First-principles data

At the r2SCAN level, the (100) surface of Ti2RuNiGe2 (space group Pmn21) (11.4 Å film) shows a density of states within about 0.2 eV of the Fermi level of 0.780 states/eV per atom.
According to HSE06, the Sc3Ir2Co(010) surface (space group Cmmm, #65) (film 20.1 angstroms in thickness) has a density of states within about 0.2 eV of the Fermi level of 0.262 states/eV per atom, a spin polarisation near the Fermi level of 22.10 % and a largest spin moment on one atom of 1.823 μB.
At the PBEsol level, the (100) surface of Ru2Si (space group C2/m) (19.4 Å film) shows a density of states within about 0.2 eV of the Fermi level of 0.758 states/eV per atom.
At the HISS level, the Co2Pt4Ni3(100) surface (space group C2/m, #12) (film 12.2 angstroms in thickness) shows a density of states within about 0.2 eV of the Fermi level of 0.271 states/eV per atom, a spin polarisation near the Fermi level of -10.86 % and a largest spin moment on one atom of 2.570 μB.